Calculated properties

* amorphous indium gallium zinc oxide with an atomic ratio of In:Ga:Zn = 1:2:1, In atom (bonded to 5 O; 2.61 Å from the defect) at interstitial H (charge +1; as a hydroxyl; nearest metals Zn at 2.4 Å, Ga at 2.4 Å, In at 2.6 Å, In at 2.6 Å and In at 2.7 Å): HSE06 on r²SCAN geometries (remark: such values missed their lab check, which had only other elements; a learned potential made the glass) quadrupole coupling constant C_Q of ¹¹⁵In -168 MHz
* amorphous In-Zn oxide (In:Zn = 1:2), In atom (with a share of the trapped electrons; neighbours O at 2.18, 2.19, 2.20 and 2.46 Å; nearest metal Zn at 2.54 Å; 3.93 Å from the defect) at interstitial H (charge -1; as a hydroxyl; nearest metals Zn at 2.3 Å, Zn at 2.5 Å, In at 2.6 Å, In at 2.6 Å and In at 2.8 Å): LAK on r²SCAN geometries (remark: such values missed their lab check, which had only other elements; a learned potential made the glass; it may ionize in a larger cell; metals trap two of the electrons, and in HSE06 such forms are almost never as stable as charge +1; includes a lasting rearrangement of the glass) quadrupole coupling constant C_Q of ¹¹⁵In -283 MHz, asymmetry parameter η of the electric field gradient tensor 0.19